Formula; Symmetry; Method; Result; measured
CaCdGe₂N₄; I4̄; hybrid DFT (HSE06); calculated band gap 2.71 eV; -
CsYZnTe₃; Cmcm; DFT (r2SCAN); "density ρ 5.02 g/cm^3; energy relative to competing phases -22 meV/atom; cohesion energy 3.50 eV/atom"; density 5.229 g/cm³ (orthorhombic, 153 K, calculated from X-ray cell)
CaRhGeH; P6̄m2; DFT (r2SCAN); "density ρ 5.93 g/cm^3; energy relative to competing phases 194 meV/atom; cohesion energy 4.03 eV/atom; total DOS at the Fermi energy 0.57 per eV per atom"; -
Mg5Hg3Sb; P63/mcm; DFT (r2SCAN); net magnetization 0.00 μB/atom; -
UTc₃C; Pm3̄m; DFT (PBEsol); "density ρ 12.90 g/cm^3; total DOS at the Fermi energy 0.50 per eV per atom"; -
Ga2O3; Cc; PBEsol, for one domain at 0 K; absolute c-axis piezoelectric strain coefficient d33 8.9 pC/N; -
VO2F; P21; at 0 K, r2SCAN; "largest clamped electro-optic coefficient 68.41 pm/V; constant-strain EO figure of merit n³r in the most favorable direction 876.7 pm/V; maximum ratio of clamped n³r to the dielectric constant in the field direction 35.78 pm/V"; -
Cr(SH)S; R3m; hybrid DFT (HSE06); calculated direct band gap 3.23 eV; -
Ca2ZnSi3; Imm2; PET-OMAD, harmonic, on a structure that the potential relaxed and DFT didn't; "lowest zone-center optical phonon frequency (MLIP, imaginary shown as negative) 80 cm^-1; highest Γ-point phonon frequency without LO-TO splitting (machine-learning potential) 452 cm^-1; lowest phonon frequency at cell-doubling wavevectors from a machine-learning potential (negative if imaginary) 50 cm^-1; largest imaginary phonon frequency from a machine-learning potential (given as negative, 0 if none) 0 cm^-1; maximum phonon frequency (machine-learning potential) 456 cm^-1; ⟨ωph⟩ (ML potential) 215 cm^-1"; -
BeB2S4; I-4; DFT (r2SCAN); volume 14.1 Å³ per atom; -
MoTeO₅; C2; at 0 K, r2SCAN+rVV10; "largest clamped electro-optic coefficient 19.39 pm/V; maximum n³r (clamped) 255.6 pm/V; clamped n³r/ε in the optimal direction (ε parallel to the applied field) 8.96 pm/V"; -
RbTl₂Cr₃O₁₂; C2/m; DFT (r2SCAN); enthalpy of formation -1.63 eV/atom; -